First-principles data

Compound; Case; Functional; Remark; log10(r_net / s⁻¹) per site at 150 °C, competing reactions neglected; log10(r_net / s⁻¹) per site at 250 °C, competing reactions neglected; log10(r_net / s⁻¹) per site at 350 °C, competing reactions neglected
a-Ta2O5 with a surface OH coverage of 4.7 per nm²; "reaction Ru(tmm)(CO)3 → Ru(tmm)(CO)2* + CO (Ru(tmm)(CO)3 = tricarbonyl(trimethylenemethane)ruthenium) at a full inhibitor layer of acetic acid (bound by AcOH + OH* → C2H3O2* + H2O; 3.9 per nm²), less one molecule per cell,, surface cell area 1.27 nm², p = 10 Pa"; transition-state theory on optB88-vdW//r2SCAN+rVV10; "not checked against measurements; from a constrained structure, not a true saddle; one patch of a glass that a learned potential made; other bonds change too; the slab has a lower form; with estimated vibrations"; -10.2; -7.0; -6.0
bare Ru(0001); "reaction [C2H3O2]* + AlMe3 → Me* + [C2H3O2]AlMe2* (AlMe3 = trimethylaluminium) at a full inhibitor layer of acetic acid (bound by AcOH → C2H3O2* + ½ H2; 7.6 per nm²), 1.57 nm² cell, gas at 10 Pa"; transition-state theory on r2SCAN+rVV10; "not checked against measurements; a chelated product may be lower; the product can fall back, so it assumes a further step that takes 1 s; with estimated vibrations"; -9.7; -8.1; -7.9
clean (110) facet of W; "reaction Hf(NEtMe)4 → C12H31HfN4* + H* (by C-H scission; Hf(NEtMe)4 = tetrakis(ethylmethylamido)hafnium) at a full inhibitor layer of (dimethylamino)trimethylsilane (bound by SiMe3(NMe2) → SiC5H14N* + ½ H2; 2.0 per nm²), less one molecule per cell,, surface cell area 1.48 nm², p = 10 Pa"; transition-state theory on optB88-vdW//r2SCAN+rVV10; "not checked against measurements; with estimated vibrations"; 4.1; 4.1; 4.0
a-HfO2 with a surface OH coverage of 6.7 per nm²; "reaction O-H* + Hf(MeCp)2Me2 → O-Hf(MeCp)Me2* + MeCpH (Hf(MeCp)2Me2 = dimethylbis(methylcyclopentadienyl)hafnium) at a full inhibitor layer of bis(dimethylamino)dimethylsilane (bound by SiMe2(NMe2)2 + H* → SiC4H12N* + C2H7N; 1.7 per nm²), surface cell area 1.19 nm², p = 10 Pa"; transition-state theory on optB88-vdW//r2SCAN+rVV10; "not checked against measurements; a higher saddle may lie on the way; a surface atom is drawn up, over an unknown barrier; an unconfirmed saddle; crowded by its periodic images; one patch of a glass that a learned potential made; with estimated vibrations"; -27.8; -23.0; -19.7